Calculated properties

formula, space group, case, functional, remark, result
amorphous In-Zn oxide (In:Zn = 1:1), -, "O atom (bonded to 3 In and 1 Zn; 3.92 Å from the defect) at interstitial H (charge +1; as a hydroxyl; nearest metals Zn at 2.2 Å, In at 2.6 Å, In at 2.7 Å, In at 2.7 Å and In at 2.9 Å)", DFT (r2SCAN), "not checked against measurements; a learned potential made the glass; without the cell's charged background, about 0.2 eV higher per unit of positive charge; with the core hole its sign may differ", "initial-state O 1s core-level binding energy shift relative to the O average in the defect-free film 0.36 eV; initial-state contribution to the O 1s binding energy shift, referenced to the same atom with no defect present 0.17 eV"
monoclinic HfO2, P21/c, "C on O's site next to Ti on Hf's site, charge -1, spin 1/2, on the O site with 4 Hf at a mean 2.20 Å, about C1 symmetry, nucleus: Hf with 6 O at 2.03 to 2.26 Å and 1 C at 2.34 Å, 2.34 Å from the atom with the most spin", hybrid DFT (HSE06), this charge is never the stable one, site spin magnetisation (Voronoi-cell integration) 0.078 electrons; s-projected spin magnetization within the atom's PAW sphere 0.003 electrons; atomic p spin population ρp (PAW sphere) 0.008 electrons; Nd↑ − Nd↓ in the atom's PAW sphere 0.058 electrons
CoSi2(111) (Si/Co/Si trilayer termination) + 16.4 Cl/nm² (adsorbed on the bare surface), -, 1.10 nm² surface cell, r²SCAN+rVV10, "a rebuilt layer, which a real surface needn't reach; from a provisional projection; r2SCAN+rVV10's magnetism here may be an artefact", "mean Cl-Si ICOHP for added Cl bonded to 1 Si -7.16 eV; ICOBI bond index of the Cl–Si bonds, averaged over added Cl with Si coordination number 1 0.87"
"CuInP2Se6 monolayer, CuInP2S6 structure type", -, "+4% isotropic in-plane strain, structural relaxation from a polar state, polarization directed upward", r²SCAN+rVV10, this method missed its lab check, height of the mobile cation above the layer's middle 1.313 angstrom